Calculated properties

* NbWMo2S8 [Pmm2], +4.5% shear strain between [100] and [001]: rev-vdW-DF2 N(E) within ~0.4 eV of E_F 0.303 states/eV per atom, strain energy 8.914 meV per atom, shearing stress 3.553 GPa